Calculated properties

At the DFT (r2SCAN) level, Mo12Co3Ir (Fm-3) shows an atomic volume of 15 A^3/atom. At the DFT (r2SCAN) level, YCo2In (No. 51) shows a magnetization M of 0.8 Bohr magnetons per atom.